Computed values

According to r²SCAN+rVV10, KAs4O6I (space group P6/mmm) has a maximum phonon wavenumber of 792 cm^-1, an average phonon wavenumber of 309 cm^-1, a Debye temperature from the first moment of the phonon density of states of 593 K, a largest phonon band gap of 199 cm^-1, a vibrational zero-point energy of 57.5 meV/atom and a gravimetric heat capacity at constant volume (298 K) of 0.424 J g⁻¹ K⁻¹.
At the r2SCAN level, Er2Y5Pd2Te2 (space group Imm2) shows a maximum phonon wavenumber of 166 cm^-1, an average phonon wavenumber of 106 cm^-1, a Debye temperature from the first moment of the phonon density of states of 203 K, a largest phonon band gap of 0 cm^-1, a vibrational zero-point energy of 19.7 meV/atom and a gravimetric heat capacity at constant volume (298 K) of 0.215 J g⁻¹ K⁻¹.
According to r2SCAN, Sr6ScAl(BO3)6 (space group R-3) has a maximum phonon wavenumber of 1376 cm^-1, a maximum ω_LO(Γ) of 1359 cm^-1, an average phonon wavenumber of 489 cm^-1, a Debye temperature from the first moment of the phonon density of states of 937 K, a largest phonon band gap of 261 cm^-1 and a vibrational zero-point energy of 90.9 meV/atom.
At the r2SCAN level, KBe2B3O7 (space group C2/c) shows a maximum phonon wavenumber of 1548 cm^-1, a maximum ω_LO(Γ) of 1528 cm^-1, an average phonon wavenumber of 624 cm^-1, a Debye temperature from the first moment of the phonon density of states of 1196 K, a largest phonon band gap of 87 cm^-1 and a vibrational zero-point energy of 116.0 meV/atom.
According to r²SCAN+rVV10, sulphotsumoite (Bi3Te2S) (remark: may be too low, without LO-TO splitting) has a maximum phonon wavenumber of 213 cm^-1.
At the r2SCAN level, LaIrO5 (space group P-1) (remark: has imaginary modes; may be too low, without LO-TO splitting) shows a maximum phonon wavenumber of 820 cm^-1.
According to r²SCAN+rVV10, Cs2BeCrS4 (space group Fddd) has a maximum phonon wavenumber of 563 cm^-1, a maximum ω_LO(Γ) of 563 cm^-1, an average phonon wavenumber of 214 cm^-1, a Debye temperature from the first moment of the phonon density of states of 410 K, a largest phonon band gap of 76 cm^-1 and a vibrational zero-point energy of 39.8 meV/atom.
According to r2SCAN, YBi2WO8 (space group Cmmm) (remark: has imaginary modes; may be too low, without LO-TO splitting) has a maximum phonon wavenumber of 794 cm^-1.